Calculations on In interstitial near the amorphous Al2O3/amorphous InGa3Zn2O8 interface (1.0 Å into the amorphous Al2O3 from interface 1, bonded to 4 O at charge +3) with HISS (remark: one site in one model; shallow levels aren't counted; includes a wider rearrangement of the stack; the defect moves or rebonds away from this site) yield a stable charge state across the a-InGa3Zn2O8 band gap of 3 e.